Calculated properties

| crystal | symmetry | system | theory | remark | net magnetic moment [μB/atom] |
|---|---|---|---|---|---|
| Ca₄O₆Ru | R3̄c | - | HSE06 hybrid DFT | - | 0.2 |
| Au₃Mn | P6₃/mmc | (0001)-oriented surface, slab thickness = 9.4 Å | optPBE-vdW | not the ground state | 1.1 |
| CaV3O8 | C2/m | (110) surface, 14.0 Å film | DFT (PBEsol) | - | 0.1 |
| MnPRb | P4/nmm | (100)-oriented surface, slab thickness = 13.4 Å | DFT (PBEsol) | - | 0.7 |